{"formula": "cubic BN", "case": "interstitial boron, charge 0, spin 1/2, about C2v symmetry, nucleus: B with 1 N at 1.28 Å and 2 B at 1.55 Å, part of the defect, 1.28 Å from the atom with the most spin", "xc": "DD-PBE0 on HSE06 geometries", "¹¹B Fermi contact term A_iso [MHz]": -46.1, "axial part b of the boron-11 hyperfine tensor (where A∥ = a + 2b) [MHz]": 17.3, "CQ(¹¹B) [MHz]": 6.55, "spin-up minus spin-down electron count in the atom's Voronoi cell [electrons]": 0.101}
{"formula": "substitutional N on the S site in freestanding 2H-WS2 monolayer", "xc": "hybrid DFT (HSE06)", "lowest-energy charge state for a mid-gap Fermi level [e]": -1, "maximum stable defect charge q_max [e]": 0.00, "most negative thermodynamically stable charge [e]": -1}
{"formula": "TaN", "sg": "P-6m2", "case": "Si on Ta's site", "xc": "DFT (r2SCAN)", "remark": "not checked against measurements", "heat of solution of silicon (references: bulk Si and bulk Ta) [eV]": 4.32}
{"formula": "polar o-phase (Pca21) Hf0.5Zr0.5O2 (101) film with 4 layers of metal ions and vacuum on both sides", "case": "polar axis along c, alternating Hf and Zr planes, 1 OH⁻ adsorbed on the positive surface and 1 H⁺ on the negative surface per 37 Å² cell", "xc": "r2SCAN+rVV10", "remark": "not checked against measurements; sensitive to the arrangement of H; the k-mesh can miss a band edge", "ionization energy at the positive polar face [eV]": 6.10, "IE of the P⁻ face [eV]": 6.31, "electron affinity χ of the positively poled surface [eV]": 1.70, "E_vac − E_CBM at the negative polar face [eV]": 1.91, "calculated bandgap (counting any surface states) [eV]": 4.4}
{"formula": "the gas-phase dissociative electron attachment e⁻ + SiFBrI2 → SiBrI2⁻ + F", "xc": "B2GP-PLYP-D3(BJ)//ωB97X-D3(BJ)", "remark": "not checked against measurements", "thermodynamic threshold (T = 0 K) [eV]": 3.01}
{"formula": "amorphous Si2N2O surface terminated with 1.7 NH2, 3.4 OH and 3.4 NH groups per nm²", "case": "SiH4 adsorbed, simulation cell cross-section 1.18 nm²", "xc": "transition-state theory on HSE06-D3(BJ)//r2SCAN+rVV10", "remark": "not checked against measurements; one patch of a glass that a learned potential made; the slab has a lower form", "activation energy of non-dissociative desorption at 250 °C (Arrhenius) [eV]": 0.23, "log10 of the first-order rate constant for molecular desorption in s⁻¹ at 150 °C": 11.5, "log10 of the first-order rate constant for molecular desorption in s⁻¹ at 250 °C": 12.1, "log10 of the first-order rate constant for molecular desorption in s⁻¹ at 350 °C": 12.4, "log10 of the first-order rate constant for molecular desorption in s⁻¹ at 450 °C": 12.6}
{"formula": "the gas-phase reaction MoH2Cp2 + SiH3NHSiH3 → MoH(N(SiH3)2)Cp2 + H2", "case": "second reactant: a molecular model of an imide bridge; surface modeled: silicon nitride", "xc": "ωB97X-D3(BJ)", "internuclear separation of the reacting Mo–H bond in the first reactant [Å]": 1.67, "Mo–H Mayer bond order in the first reactant (reacting bond)": 0.84, "q_Hirshfeld(Mo) in the first reactant [e]": 0.35, "length of the reacting H–N bond in the second reactant [Å]": 1.01, "H–N Mayer bond order in the second reactant (reacting bond)": 0.91}
{"formula": "Be/W co-substituted rutile TiO2 (1 Be and 1 W per 8 f.u., each replacing one Ti)", "case": "stress-free P1 phase, most stable arrangement tested, ideal rutile frame with a ≤ b, single-domain state at fixed strain and 0 K", "xc": "DFT (LDA)", "remark": "the same calculation in r2SCAN+rVV10 missed its lab check; the rutile cell is partly reconstructed; the cell is polar, so this may be a frozen ferroelectric's response; undoped rutile TiO2 comes out much too soft", "Tr(ε_static)/3": 59.3, "static relative permittivity along the a axis": 60.1, "static relative permittivity along the b axis": 73.1, "static dielectric tensor component εcc": 44.5}
{"formula": "scandium-doped Hf0.5Zr0.5O2, monoclinic P21/c polymorph, 6.25% cation-site substitution, 1.56% of O sites vacant as compensation", "case": "epitaxial constraint: polar phase (111), biaxial strain +3%, orientation of lowest energy for this phase, 1 SQS, Hf15Zr15Sc2O63", "xc": "DFT-PBEsol", "remark": "not checked against measurements", "calculated bandgap (counting any defect levels) [eV]": 3.6}
{"formula": "zinc- and hafnium-codoped wurtzite Al0.67Sc0.33N, with 8.33% and 8.33% of cation sites occupied, respectively", "case": "stress-free, Al24Sc16Hf4Zn4N48 SQS supercell, one configuration, monodomain", "xc": "hybrid DFT (HSE06)", "remark": "not checked against measurements", "elastic stiffness coefficient c11 (Voigt notation) [GPa]": 287, "elastic stiffness coefficient c12 (Voigt notation) [GPa]": 151, "elastic stiffness coefficient c13 (Voigt notation) [GPa]": 135, "elastic stiffness coefficient c33 (Voigt notation) [GPa]": 161, "elastic stiffness coefficient c44 (Voigt notation) [GPa]": 100}
{"formula": "Co at the Σ27 (115)[1-10] symmetric tilt grain boundary in fcc Cu", "case": "substitutional at Cu site, 3.01 solute atoms/nm²", "xc": "LDA + Landauer transport", "remark": "the same calculation in r2SCAN missed its lab check on pure metals' clean boundaries; may depend on the cell's size; the solute hardly binds there; the solute's site lies off the boundary plane; the functionals differ widely on the added resistance; what a magnetic solute adds depends strongly on the functional; may not be converged; the boundary changed form in its last relaxation", "ΔRA relative to the clean boundary [fΩ m²]": 0.123, "resistance–area product (RA) [fΩ m²]": 0.242, "average electron reflection coefficient [%]": 21.5, "area-normalized Landauer conductance [×10¹⁵ S/m²]": 0.8897}
{"formula": "amorphous oxide of In and Ga in the atomic ratio 1:5", "case": "O vacancy (charge +1; the missing O was bonded to 1 In and 2 Ga; nearest metals Ga at 1.8 Å, Ga at 2.0 Å, In at 2.1 Å, Ga at 3.6 Å and Ga at 3.6 Å)", "xc": "hybrid DFT (HSE06)", "remark": "not checked against measurements; a learned potential made the glass", "ΔE vs. the mean of the q+1 and q−1 charge states (state q never stable if ΔE > 0) [eV]": 0.34}
{"formula": "a Si dangling bond (backed by two Si and one Ge) near the interface of HfO2/SiO2 on Si0.75Ge0.25(001) strained to Si", "case": "0.4 Å into the Si0.75Ge0.25 from interface 1, the upper (001) face of Si0.75Ge0.25 against SiO2, total charge 0, reaction: Si-H → bare Si + H in a nearby bond", "xc": "HSE06 + transition-state theory with a kT/h prefactor", "remark": "one path at one site in one model; this method missed its lab check", "log₁₀ of the forward reaction rate (s⁻¹) including zero-point energy at 125 °C": -18.5, "log₁₀ of the forward reaction rate (s⁻¹) including zero-point energy at 400 °C": -5.4}
{"formula": "(2×2) phase of fcc-site O on Ir(111) at 1/4 ML coverage", "case": "surface O atom (bonded to Ir, and to W of the adsorbate; 0.8 Å above the adsorbate-free surface's top heavy atom) beside intact adsorbed WCl5, coverage = 0.98/nm2", "xc": "r2SCAN+rVV10", "remark": "a bond of the surface opens", "bonded O–Ir distance [Å]": 1.99, "r(O_surf–W_ads) [Å]": 1.76}
{"formula": "gas-phase dissociative ionization e⁻ + AlEt2 → AlEt⁺ + C2H5 + 2 e⁻", "xc": "B2GP-PLYP-D3(BJ)//ωB97X-D3(BJ)", "remark": "not checked against measurements", "thermodynamic threshold (T = 0 K) [eV]": 9.03}
{"formula": "gas-phase reaction W(NtBu)2Cl2 → W(NtBu)2Cl + Cl", "xc": "a collision-limit estimate on ωB97M-V//PBE0-D3(BJ)", "remark": "not checked against measurements", "upper-limit estimate of log10(k∞ / s⁻¹) at T = 200 °C": -30.0, "upper-limit estimate of log10(k∞ / s⁻¹) at T = 300 °C": -21.6, "upper-limit estimate of log10(k∞ / s⁻¹) at T = 400 °C": -15.8}
{"formula": "a-HfO2 slab with 6.7 surface OH per nm²", "case": "reaction [C2H5O]* + MoCl5 → Cl* + [C2H5O]MoCl4 at a full inhibitor layer of ethanol (bound by EtOH + OH* → C2H5O* + H2O; 5.9 per nm²), less one molecule per cell,, in-plane cell area 1.19 nm², pressure of the gas 10 Pa", "xc": "transition-state theory on r2SCAN+rVV10", "remark": "not checked against measurements; a structure isn't fully relaxed; from a constrained structure, not a true saddle; in the adsorbed product the ligand only bridges to the surface; its electronic state is in doubt; one patch of a glass that a learned potential made; the separated products may be too high; the top may be a constrained point on the way into the layer; with estimated vibrations", "log10 of net reaction events per site per second at 250 °C, disregarding competing reactions": -0.9, "log10 of net reaction events per site per second at 400 °C, disregarding competing reactions": -1.2, "log10 of net reaction events per site per second at 550 °C, disregarding competing reactions": -1.3}
{"formula": "bare RuAl(110)", "case": "surface Ru atom (bonded to 6 Al and 4 Ru, and to 2 C of the adsorbate; 0.2 Å above the adsorbate-free surface's top heavy atom; one of 2 alike) beside intact adsorbed hexafluorobutadiene, coverage 1.00 per nm²", "xc": "PBEsol ΔSCF on r2SCAN+rVV10 geometries", "remark": "its lab check passed, but had no case like this; its calibration, in a metal, may not carry over; at best metastable, as a reacted form is lower", "BE(Ru 3d5/2) relative to the Fermi edge with single-line experimental calibration [eV]": 279.09}
{"formula": "tetragonal (P42/nmc) ZrO2 with Ce on 12.5% of the cation sites", "case": "clamped to the polar phase's (111) plane at +2% biaxial strain, in its own lowest orientation, one quasi-random Zr28Ce4O64 cell", "xc": "HSE06 on r2SCAN+rVV10 geometries", "remark": "not checked against measurements; the tetragonal cell is distorted, and is tetragonal only on average", "calculated bandgap (counting any defect levels) [eV]": 3.9}
{"formula": "substitutional nitrogen impurity (N_O) in low-density (5.24 g cm⁻³) amorphous InGaZnO4", "case": "O site, originally CN = 3 with r(O–Ga) = 1.86, 1.88 Å and r(O–Zn) = 2.04 Å", "xc": "hybrid DFT (HSE06)", "remark": "a learned potential made the glass; not checked against measurements, and a related check on crystals missed; one site in one model", "energy of reaction of ½N2 with the oxygen vacancy of charge 0 to give a filled site of charge -1 (Fermi level at the bottom of the conduction band, negative if energetically favourable) [eV]": -0.30, "energy of reaction of ½N2 with the oxygen vacancy of charge +2 to give a filled site of charge -1 (Fermi level at the bottom of the conduction band, negative if energetically favourable) [eV]": 0.16}
{"formula": "amorphous oxide of In and Ga in the atomic ratio 2:1", "case": "In atom (bonded to 4 O; 3.23 Å from the defect) at an O vacancy holding two H (charge +2; as one H on metal and a hydroxyl; the missing O was bonded to 3 In and 1 Ga; nearest metals In at 2.1 Å, Ga at 2.1 Å, In at 2.4 Å, In at 2.6 Å and In at 3.3 Å)", "xc": "LAK on r2SCAN geometries", "remark": "such values missed their lab check, which had only other elements; a learned potential made the glass; the sign means little, as η is near 1", "indium-115 quadrupolar coupling C_Q [MHz]": 92}
{"formula": "lone vanadium adatom on suspended monolayer 1H-MoS2 with one Mo and three of its coordinating S atoms missing, cut from the upper surface", "xc": "rev-vdW-DF2 on r2SCAN+rVV10 geometries", "remark": "the same calculation in r2SCAN+rVV10 missed its lab check; the top is a crossing of two electronic states", "energy of the transition state for crossing the sheet, with the free atom as zero [eV]": -6.55, "energy of the penetration transition state referenced to the adatom on the pristine sheet [eV]": -3.89}
{"formula": "splitting of the silicon model compound SiH2(SiH3)-SiH3 at the Si-Si bond by the HF2⁻ anion in water", "case": "3 additional explicit waters, etchant concentration 1 mol/L, associative mechanism, alternative to the lowest-energy path located", "xc": "DLPNO-CCSD(T)/CBS//B3LYP-D4 plus ωB97M-V/SMD solvation", "remark": "this method missed its lab check", "Gibbs free energy barrier at 25 °C (largest rise from the reactants or any preceding minimum) [kJ/mol]": 126.8}
{"formula": "cation-deficient rocksalt Al0.67Sc0.33N with 12.5% Hf and 4.17% compensating vacancies on the cation sublattice", "case": "0 GPa, Al24Sc16Hf6N48 quasirandom supercell, single configuration", "xc": "DFT (r2SCAN)", "remark": "not checked against measurements", "a lattice parameter [Å]": 4.302}
{"formula": "the aqueous cleavage of the Si-O bond of Si(OPO(OH)2)(OSiH3)2-OSiH3 (a cluster model of SiO2) by HF2⁻", "case": "3 further explicit waters, etchant at 1 mol/L, associative path", "xc": "PBE0-D3(BJ)/SMD//B3LYP-D4", "remark": "this method missed its lab check", "G_rel of the reactant complex (RC) at 25 °C, with the infinitely separated reactants set to zero [kJ/mol]": -22.8, "ΔG at 25 °C from the separated reactants to the first transition state (Si–F bond formation with hydrogen transfer) [kJ/mol]": 12.5, "relative free energy ΔG of the adduct IM1 at 25 °C (separated reactants taken as zero) [kJ/mol]": 2.0, "free energy of the second transition state (2 hydrogen transfers) with respect to the isolated reactants at 25 °C [kJ/mol]": 5.8, "ΔG of the second intermediate vs. separated reactants (adduct, 25 °C) [kJ/mol]": 5.8, "Gibbs energy ΔG of the Si–O bond-breaking transition state TS3 at 25 °C referenced to infinitely separated reactants [kJ/mol]": 10.1}
{"formula": "single gas-phase pair of neutral Ca and I atoms", "case": "spin-polarized (unrestricted), lowest state found", "xc": "scalar-relativistic r2SCAN", "number of spin-up minus spin-down electrons with the atoms 0.25 Å apart": 1, "number of spin-up minus spin-down electrons with the atoms 0.3 Å apart": 3, "number of spin-up minus spin-down electrons with the atoms 0.35 Å apart": 1, "number of spin-up minus spin-down electrons with the atoms 0.4 Å apart": 1, "number of spin-up minus spin-down electrons with the atoms 0.45 Å apart": 1, "number of spin-up minus spin-down electrons with the atoms 0.5 Å apart": 1}
{"formula": "Sn-doped m-ZrO2 (P21/c), 3.12 cat% Sn", "case": "0 GPa, Zr31SnO64 quasirandom supercell, single configuration", "xc": "r2SCAN+rVV10", "mean static relative permittivity at constant strain": 19.7, "smallest principal component of the clamped static dielectric tensor": 16.0, "intermediate principal value of the clamped static dielectric tensor": 20.6, "largest principal static εr at constant strain": 22.3}
{"formula": "bare anatase TiO2(101)", "case": "ordered monolayer of the sulfonic acid C6H6O3S (R-SO3H → RSO3* + H*, R = phenyl, H* on a surface anion), 2.58 molecules per nm², 1 per cell", "xc": "rev-vdW-DF2", "remark": "this kind of calculation missed its lab check; such tilts were far too large", "cant angle of the chains from the surface normal [°]": 43}
{"formula": "glassy Ga2O3", "case": "Ga atom (bonded to 5 O; 2.99 Å from the defect) at interstitial H (charge +1; as a hydroxyl; nearest metals Ga at 2.4 Å, Ga at 2.5 Å, Ga at 3.0 Å, Ga at 3.3 Å and Ga at 3.4 Å)", "xc": "DFT (r2SCAN)", "remark": "such values missed their lab check; a learned potential made the glass", "⁷¹Ga quadrupole coupling C_Q (eQV_zz/h) [MHz]": 12.6, "quadrupolar asymmetry parameter ηQ": 0.52}
{"formula": "α-cristobalite SiO2(101) with 4.9 single silanols per nm²", "case": "Hf atom (in C8H21HfN2O2; bonded to O and 2 N, and to 2 O of the surface) of the adsorbed product of the step O-Hf(NEtMe)3* + glycol → O-Hf(NEtMe)2(OCH2CH2OH)* + HNEtMe (earlier: Hf(NEtMe)4 binds at O-H and loses NEtMe as HNEtMe), coverage 0.61 per nm²", "xc": "HSE06 ΔSCF on r2SCAN+rVV10 geometries", "remark": "its lab check passed, but had no case like this; its calibration, in a metal, may not carry over; the product may have lower forms; less sure for a transition metal in a compound", "BE(Hf 4f7/2) relative to E_vac of the surface prior to adsorption (single-line experimental calibration) [eV]": 21.41}
{"formula": "Lu-doped wurtzite GaN with Lu on 33.3% of cation sites", "case": "(0001) thin film under -1% biaxial strain, one quasirandom Ga32Lu16N48 supercell, monodomain state", "xc": "DFT (r2SCAN)", "remark": "not checked against measurements", "elastic stiffness coefficient c11 (Voigt notation) [GPa]": 266, "elastic stiffness coefficient c12 (Voigt notation) [GPa]": 136, "elastic stiffness coefficient c13 (Voigt notation) [GPa]": 121, "elastic stiffness coefficient c33 (Voigt notation) [GPa]": 243, "elastic stiffness coefficient c44 (Voigt notation) [GPa]": 65}
{"formula": "the sublimation Ga3(CH4N)3H6(s) → Ga3(CH4N)3H6(g) (CH4N has SMILES C[NH-])", "case": "molecular crystal, space group Pna21, 4 formula units per primitive cell", "xc": "r2SCAN-D4//rev-vdW-DF2", "remark": "the same calculation in rev-vdW-DF2 missed its lab check on differences between like compounds", "static sublimation energy without vibrational contributions [kJ/mol]": 101.0, "molar enthalpy of sublimation at T = 298 K, taken as the electronic sublimation energy minus 2RT [kJ/mol]": 96.0, "D4 London dispersion contribution to the sublimation energy (no vibrations) [kJ/mol]": 53.2}